CH₃CHO* dissociation to CH₃CO* + H* over the Ru/Si-terminated CsCl-type RuSi(110) slab / r2SCAN+rVV10//rev-vdW-DF2 (remark: the same calculation in rev-vdW-DF2 missed its lab check) / energy barrier for the surface reaction from the adsorbed initial state: 0.32 eV / apparent activation energy relative to the gas-phase reactant: -0.49 eV
Pd_2 cluster adsorbed on the α-cristobalite SiO₂(101) surface at a coverage of 4.9 single silanols/nm², most stable three-dimensional or standing geometry / r2SCAN+rVV10 / smallest Pd-Pd separation within the cluster: 2.45 Å / closest contact with a surface H atom: 2.21 Å / total Bader charge of the cluster: 0.07 e / μ_spin(cluster), Hirshfeld: 1.7 μB / energy to detach the cluster from the support with its shape held frozen (positive if bound): 1.04 eV
an adlayer of OH on Si-terminated TaSi2(10-12), 1.53 nm² cell / rev-vdW-DF2 (remark: the surface itself rearranges) / WF at 3.9 per nm²: 4.11 eV / mean Bader charge per adsorbate at 3.9 per nm²: -0.80 e / WF at 5.9 per nm²: 4.06 eV / mean Bader charge per adsorbate at 5.9 per nm²: -0.81 e / WF at 7.9 per nm²: 3.79 eV / mean Bader charge per adsorbate at 7.9 per nm²: -0.81 e
free pair of neutral oxygen and titanium atoms, unrestricted formalism, lowest electronic state obtained / scalar-relativistic r2SCAN / excess of α over β electrons at an interatomic distance of 0.9 Å: 2 / excess of α over β electrons at an interatomic distance of 1 Å: 2 / excess of α over β electrons at an interatomic distance of 1.1 Å: 2 / excess of α over β electrons at an interatomic distance of 1.2 Å: 2 / excess of α over β electrons at an interatomic distance of 1.3 Å: 2 / excess of α over β electrons at an interatomic distance of 1.4 Å: 2